Y2Fe5Al5 (Pmmm) / r²SCAN / elastic constant C$_{44}$: 44.2 GPa / elastic constant C$_{55}$: 71.7 GPa / elastic constant C$_{66}$: 78.7 GPa
AlV$_{4}$C$_{3}$ MAX phase (P6$_{3}$/mmc, No. 194) / r²SCAN / elastic constant C$_{11}$: 484 GPa / elastic constant C$_{12}$: 117 GPa / elastic constant C$_{13}$: 119 GPa / elastic constant C$_{33}$: 418 GPa / elastic constant C$_{44}$: 182 GPa